Calculated properties

With r²SCAN+rVV10, we obtain for RbTlHg2Se4 (I222) an average Bader volume per Rb atom of 28.2 Å3, an average Bader volume per Tl atom of 24.9 Å3, an average Bader volume per Hg atom of 27.5 Å3 and an average Bader volume per Se atom of 35.1 Å3.